Simulation summary

1. CH3CHOH adsorbed on Ir(111) precovered with 1.9 (MeCp) per nm², 1.61 nm² cell: rev-vdW-DF2 minimum adsorbate–surface C–Ir distance 2.10 angstrom, carbon–hydrogen bond length in the adsorbate 1.10 angstrom, C–C bond length in the adsorbate 1.51 angstrom, carbon–oxygen bond length in the adsorbate 1.48 angstrom, oxygen–hydrogen bond length in the adsorbate 0.99 angstrom
2. CH₃ adsorbate on the IrAl(110) slab with mixed Al–Ir termination and a pre-existing Cl adlayer of 7.8 atoms/nm², 1.02 nm² cell: rev-vdW-DF2 (remark: the layer rearranges into a higher form than its reference, and a lower one may exist) minimum adsorbate–surface C–Ir distance 2.17 angstrom, maximum C–H bond distance in the adsorbate 1.10 angstrom